Simulation summary

formula; symmetry; system; functional; remark; result
haydeeite (MgH6Cu3O6Cl2); -; -; DFT-HSE06; -; "calculated electronic gap between occupied and empty levels 3.803 eV; max. atomic spin moment m_s 0.766 Bohr magnetons"
Ga3In5PAs7; Pmm2, #25; Si_Ga center (next to 3 As and 1 P), substituted fraction x = 1/6; DFT-r2SCAN; -; calculated electronic gap between occupied and empty levels 0.000 eV
TiSe5; Cmcm, #63; Te_Se center (3-fold site), doped with 10% tellurium; HSE06+D3(BJ); doubtful: the k-points may have missed a band edge, or a crossing of bands; calculated electronic gap between occupied and empty levels 0.072 eV
CuZn2P2O8; P-1; Mg substituting for Zn, 1 in 4; DFT-HSE06; -; "calculated electronic gap between occupied and empty levels 3.983 eV; net magnetic moment of the simulation cell (spin only) 2 Bohr magnetons; max. atomic spin moment m_s 0.776 Bohr magnetons"
brownmillerite-type Al2Ca2O5; -; Na_Ca center, substituted fraction x = 1/8; DD-r²SCANH; -; calculated electronic gap between occupied and empty levels 0.000 eV
rhombohedral graphite (C); R-3m, #166; Cl_C center, doped with 3.12% chlorine; DFT-HSE06; -; "calculated electronic gap between occupied and empty levels 0.000 eV; max. atomic spin moment m_s 0.059 Bohr magnetons"
Sn2Pb3S5; C2/m, #12; P_S center (next to 6 Pb), substituted fraction x = 1/15; DFT-HSE06; -; calculated electronic gap between occupied and empty levels 0.000 eV
RbKCaH4; I4mm; neutral Ca vacancy, 35-atom cell; DFT-PBEsol; -; calculated electronic gap between occupied and empty levels 0.026 eV